Q: What does r²SCAN give for trigonal NaAgTiF6 (No. 149) (remark: doubtful: two programs disagree under PBEsol)?
A: The birefringence (extraordinary less ordinary index) is -0.096.

Task: estimate the r²SCAN result for tetragonal Ca3Ga2O6 (No. 139) (at p = 9 GPa) (remark: doubtful: two programs disagree under PBEsol).
Answer: birefringence (extraordinary less ordinary index) -0.030